Calculated properties

[PBE] CsF₃Pb in Pm3̄m, in the unit cell of CsCaF₃: calculated energy band gap = 1.96 eV